Calculated properties

With CCSD(T) at the basis limit, we obtain for the formation of H3Si–CF2–OCH3 from CF2 and H3Si–OCH3 by insertion an insertion activation energy ΔE‡ of 31.48 kJ/mol and a reaction energy E_rxn of -135.21 kJ/mol.

With CCSD(T) (Psi4, basis: cc-pV(T+d)Z), we obtain for the insertion channel of the CF2 + H3Si-F reaction an insertion activation energy ΔE‡ of 81.97 kJ/mol.

With CCSD(T) (Psi4, basis: cc-pV(T+d)Z), we obtain for the formation of H3Si–SiF2–OH from SiF2 and H3Si–OH by insertion an insertion activation energy ΔE‡ of 31.27 kJ/mol.

Calculations on the formation of H3C–SiH(CH3)–GeH3 from SiH(CH3) and H3C–GeH3 by insertion with CCSD(T) at the basis limit yield an insertion activation energy ΔE‡ of 62.83 kJ/mol and a reaction energy E_rxn of -252.60 kJ/mol.

With CCSD(T) at the basis limit, we obtain for the insertion of AlCl into H3Si-SiH3 an insertion activation energy ΔE‡ of 134.00 kJ/mol, a reaction energy E_rxn of -65.06 kJ/mol and a singlet-to-triplet excitation energy of the inserting species of 290.86 kJ/mol.

Calculations on the insertion of BF into H3Si-SiHCl2 with CCSD(T) at the basis limit yield an insertion activation energy ΔE‡ of 90.91 kJ/mol and a reaction energy E_rxn of -140.31 kJ/mol.

Calculations on the formation of H3Si–Al(CH3)–SiH3 from Al(CH3) and H3Si–SiH3 by insertion with CCSD(T) (Psi4, basis: cc-pV(T+d)Z) yield an insertion activation energy ΔE‡ of 93.16 kJ/mol.

With CCSD(T) at the basis limit, we obtain for the insertion channel of the AlCl + H3Si-Br reaction an insertion activation energy ΔE‡ of 66.12 kJ/mol and a reaction energy E_rxn of -139.33 kJ/mol.

With CCSD(T) (Psi4, jul-cc-pV(D+d)Z), we obtain for the insertion of CF2 into H3Si-OH an insertion activation energy ΔE‡ of 49.34 kJ/mol.

Calculations on the insertion of GeH2 into H3Si-SiH2F with CCSD(T) at the basis limit yield an insertion activation energy ΔE‡ of -6.53 kJ/mol, a reaction energy E_rxn of -184.29 kJ/mol and a singlet-to-triplet excitation energy of the inserting species of 112.28 kJ/mol.

With CCSD(T) at the basis limit, we obtain for the insertion of Al(SiH3) into H3Si-OCH3 an insertion activation energy ΔE‡ of -15.85 kJ/mol and a reaction energy E_rxn of -172.88 kJ/mol.

Calculations on the insertion of CCl(NH2) into H3Si-SiH2CH3 with CCSD(T) at the basis limit yield an insertion activation energy ΔE‡ of 31.31 kJ/mol and a reaction energy E_rxn of -210.10 kJ/mol.

Calculations on the insertion of SiCl2 into H3Ge-Cl with MP2 (PySCF) yield an insertion activation energy ΔE‡ of 35.64 kJ/mol.

Calculations on the formation of H3CH2Si–B(OH)–SnH3 from B(OH) and H3CH2Si–SnH3 by insertion with CCSD(T) at the basis limit yield an insertion activation energy ΔE‡ of 43.26 kJ/mol and a reaction energy E_rxn of -158.58 kJ/mol.

With ωB97M-V (PySCF, def2-TZVPD), we obtain for the formation of H3Si–SiHF–SnH3 from SiHF and H3Si–SnH3 by insertion an insertion activation energy ΔE‡ of 8.97 kJ/mol.

Calculations on the formation of H3CH2Si–SiHF–PH2 from SiHF and H3CH2Si–PH2 by insertion with CCSD(T) at the basis limit yield an insertion activation energy ΔE‡ of 6.82 kJ/mol and a reaction energy E_rxn of -186.29 kJ/mol.

Calculations on the insertion of BF into H3Si-NH2 with ωB97M-V (PySCF, def2-TZVPD, basis: def2-QZVPPD) yield an insertion activation energy ΔE‡ of 26.10 kJ/mol.